Formula, Symmetry, Case, Method, Remark, Electron effective mass m* [m_e], measured
Li2Si2O5, Ccc2, +3% biaxial strain in the (001) plane, PBEsol, -, 0.55, -
TiO2, Pnma, +1.5% biaxial strain in the (001) plane, LDA, -, 0.86, "unstrained TiO2 (anatase, I41/amd): electron mass = 1 m_e (smallest effective mass, slightly oxygen-deficient)"
Li5PS4Cl2, Amm2, -, LDA, -, 1.18, -
BaAg2ZrTe4, Cmm2, +1% uniaxial strain along [010], AM05, -, 0.52, -
ordered Zr0.25Ti0.75O2, C222, "+1.5% uniaxial strain along [010], other dimensions held", rev-vdW-DF2, -, 0.69, -
ordered MoS1.5Se0.5, P21/m, +0.5% uniaxial strain along [010], PBE+D3(BJ), doubtful, 0.86, -
SrPbHfTiO6, Pmm2, -2.4% uniaxial strain along [100], PBEsol, doubtful, 0.85, -
ordered Ba0.5Sr0.5ZrO3, P4/mmm, +6.75% shear strain between [100] and [001], LDA, -, 0.47, -
GaAlAsP, Pm, -1.5% uniaxial strain along [010], PBE, -, 0.31, -
Mg2AsI, R3m, -, optB88-vdW, -, 0.16, -
SrSe, Fm-3m, -, r2SCAN, -, 0.39, -
TaSbO5, P2/m, -, PBEsol, -, 0.29, -